wurtzite ZnS in P63mc, Fe substituting for Zn, 25% Fe | GGA-PBE | net spin moment of the cell 3.918 μB | largest spin moment on one atom 3.337 μB
Al3 As2 N1 in I-4m2, tetragonal, point defect Si_As, substituted fraction x = 1/10 | mBJ | net spin moment of the cell 1 μB | largest spin moment on one atom 0.162 μB
CoS2 in Pa-3, Se substituting for S, 6.25% Se | GGA-PBEsol (remark: doubtful) | net spin moment of the cell 6.043 μB
Cd1 O3 Zn2 in P6_3mc, hexagonal, point defect V_Zn^{0} (site 1 of 2), supercell size: 48 atoms | GGA-PBEsol (remark: doubtful: the moment doesn't fit the electron count, so bands are partly filled on this k-mesh) | net spin moment of the cell 1.536 μB | largest spin moment on one atom 0.261 μB
F2 I1 Na1 O2 in Cmcm, orthorhombic, point defect Cd_Na, substituted fraction x = 1/4 | WC (remark: doubtful) | net spin moment of the cell 0.333 μB | largest spin moment on one atom 0.060 μB
Be1 Si1 Zr1 in P6_3/mmc, hexagonal, point defect V_Si^{0}, supercell size: 24 atoms | GGA-PBEsol (remark: doubtful) | net spin moment of the cell 0.490 μB | largest spin moment on one atom 0.027 μB
In1 N3 Sc2 in Amm2, orthorhombic, point defect Zn_In (site 1 of 2), substituted fraction x = 1/4 | WC (remark: doubtful) | net spin moment of the cell 0.499 μB | largest spin moment on one atom 0.113 μB
brownmillerite Sr2In2O5, point defect P_O (site 3 of 3), dopant: P, 5% | GGA-PBEsol | net spin moment of the cell 1 μB | largest spin moment on one atom 0.321 μB
ordered InAs0.4Sb0.6 in Cm, monoclinic, point defect V_Sb^{0} (site 1 of 3), supercell size: 30 atoms | BLYP (remark: doubtful) | net spin moment of the cell 0.004 μB | largest spin moment on one atom 0.001 μB
Mg2 N4 Si1 Sn1 in I-4, tetragonal, point defect V_Mg^{0} (site 1 of 2), supercell size: 32 atoms | GGA-PBE | net spin moment of the cell 2 μB | largest spin moment on one atom 0.330 μB
Mn2 Na14 O9 in P-3, trigonal, point defect As_O (site 3 of 3), substituted fraction x = 1/9 | AM05+U | net spin moment of the cell 9 μB | largest spin moment on one atom 4.271 μB
Cl1 I2 Na3 in P-3m1, trigonal, point defect Na_i^{0}, supercell size: 24 atoms | GGA-PBE (remark: doubtful) | net spin moment of the cell 0.109 μB | largest spin moment on one atom 0.003 μB